DFT results

| formula | space group | functional | average distance between Zr and its 6 nearest neighbours [Å] | average distance between Hf and its 6 nearest neighbours [Å] |
|---|---|---|---|---|
| Ca3Hf2ZrSb6 | Cm | r2SCAN | 2.949 | 2.928 |